Computed values

crystal & symmetry & functional & result & expt. \\
\hline
trigonal calcium bismuth oxide Ca4Bi2O9 & P-3c1, No. 165 & r²SCAN & density 5.53 g/cm³; energy above competing phases 7 meV/atom; cohesive energy 4.82 eV/atom & - \\
Zn2Sn2Sb3As & C2 & r²SCAN+rVV10 & density 5.70 g/cm³; energy above competing phases 11 meV/atom; cohesive energy 2.83 eV/atom & - \\
trigonal strontium iron oxide SrFe2O6 & P-31m, No. 162 & r²SCAN+U & density 4.39 g/cm³; energy above competing phases 94 meV/atom & - \\
orthorhombic vanadium germanide V5Ge4 & P212121, No. 19 & r²SCAN & density 6.83 g/cm³; energy above competing phases 77 meV/atom; cohesive energy 4.62 eV/atom; states at Fermi level 0.44 per eV per atom & - \\
MgHg2Cd2Te5 & I-4m2 & r²SCAN+rVV10 & density 6.22 g/cm³; energy above competing phases 4 meV/atom; cohesive energy 2.32 eV/atom & - \\
tetragonal Lu2NiAg intermetallic & P4/mmm, No. 123 & r²SCAN & density 10.78 g/cm³; energy above competing phases 20 meV/atom; cohesive energy 4.38 eV/atom; states at Fermi level 0.63 per eV per atom & - \\
hexagonal tantalum tungsten nitride Ta2W3N6 & P63/mcm, No. 193 & r²SCAN & density 13.82 g/cm³; energy above competing phases 116 meV/atom; cohesive energy 6.95 eV/atom; states at Fermi level 0.32 per eV per atom & - \\
orthorhombic KMg5Pt2 intermetallic & Immm, No. 71 & r²SCAN+rVV10 & density 4.84 g/cm³; cohesive energy 3.20 eV/atom; states at Fermi level 0.339 per eV per atom & - \\
Ti9SnO20 & C2/m & r²SCAN & density 4.54 g/cm³; energy above competing phases 23 meV/atom; cohesive energy 6.57 eV/atom & - \\
chalcopyrite AgInSe2 & I-42d & r²SCAN+rVV10 & density 5.72 g/cm³; energy above competing phases -19 meV/atom; cohesive energy 3.29 eV/atom & density 5.8 g/cm³ (chalcopyrite), cohesive energy 3.122 eV per atom (mass spectrometry) \\
HgZnGe2As4 & I-4 & r²SCAN & density 6.17 g/cm³; energy above competing phases 32 meV/atom; cohesive energy 2.75 eV/atom; states at Fermi level 0.00 per eV per atom & - \\
orthorhombic MgNiAl4 intermetallic & Cmcm, No. 63 & r²SCAN & density 3.26 g/cm³; energy above competing phases 29 meV/atom; cohesive energy 3.71 eV/atom; states at Fermi level 0.30 per eV per atom & - \\
tetragonal Li2FePd3 intermetallic & P4/mmm, No. 123 & r²SCAN & density 8.06 g/cm³; energy above competing phases 19 meV/atom; cohesive energy 3.67 eV/atom; states at Fermi level 0.41 per eV per atom & - \\
orthorhombic Mn2Co3Ga intermetallic & Cmmm, No. 65 & r²SCAN & density 8.36 g/cm³; energy above competing phases 45 meV/atom; cohesive energy 4.08 eV/atom; states at Fermi level 0.43 per eV per atom & - \\
hexagonal DyMn6Sn6 intermetallic & P6/mmm, No. 191 & r²SCAN & density 7.97 g/cm³; energy above competing phases 4 meV/atom; states at Fermi level 0.53 per eV per atom & - \\
orthorhombic CaPdZn intermetallic & Pnma, No. 62 & BEEF-vdW & density 5.55 g/cm³; states at Fermi level 0.41 per eV per atom & - \\